Computed values

triclinic MnVF6 in P-1
functional: r2SCAN+U
calculated band gap: 1.04 eV

rhombohedral Mg2InNbO6 in R3
functional: HSE06
calculated band gap: 4.88 eV

triclinic Rb2AuBr2Cl2 in P-1
functional: r2SCAN+rVV10
electron effective mass m_n* (density of states): 12 mₑ
effective conduction band density of states (300 K): 1.1e+21 cm^-3
energy difference from the first conduction band to the next with the same spin: 1.94 eV
hole eff. mass: 6.9 mₑ
m_dh*: 14 mₑ
N_V (300 K): 1.3e+21 cm^-3

tetragonal Pd9Al2Sn in P4/mmm
functional: r2SCAN
d_NN(Pd–Al): 2.73 Å
closest Pd–Pd contact distance: 2.73 Å
d_NN(Pd–Sn): 2.78 Å